Simulation summary

formula; space group; system; method; remark; result
GaInAg2Se4; I-4; antisite In on the Ag sublattice (In_Ag), on the 2a site, fractional coordinates 0, 0, 0; r2SCAN+rVV10 with HSE06 band edges; further charges may be stable; "transition level above valence band (+2/+1) 1.14 eV; transition level below conduction band (+2/+1) 0.05 eV; transition level above valence band (+1/0) 1.17 eV; transition level below conduction band (+1/0) 0.01 eV"
alpha-Al2O3; -; defect pair of Al-site Zn and Cu at an interstitial site (Zn_Al–Cu_i); PBE0; "the host may rearrange around Zn_Al–Cu_i(-2); Zn_Al–Cu_i can rearrange into a lower defect"; transition level above valence band (0/-2) 7.92 eV
CaAl2Si2-type Cd2BaAs2; -; Ba-site K (K_Ba); DFT-HSE06; -; "transition level above valence band (0/-1) 0.01 eV; transition level below conduction band (0/-1) 0.97 eV"
Al2GaP3; Cc; H at an interstitial site (H_i); DD-RSH-CAM; -; "transition level above valence band (+1/-1) 1.40 eV; transition level below conduction band (+1/-1) 1.04 eV"